Calculated properties

- rhombohedral LaAlO₃ (R3̄c), point defect Nᵢ: r2SCAN closest nitrogen–oxygen distance, charge state +3 1.39 Å, closest nitrogen–oxygen distance, charge state +2 1.36 Å, closest nitrogen–oxygen distance, charge state +1 1.46 Å, closest nitrogen–oxygen distance, charge state 0 1.34 Å, closest nitrogen–oxygen distance, charge state -1 1.43 Å
- tetragonal PbTiO3 (P4mm), N on O's site, on the 2c site with 2 Ti neighbours at a mean 1.97 Å: DD-RSH-CAM closest nitrogen–oxygen distance, charge state +5 1.21 Å, N off-site displacement, q = +5 2.05 Å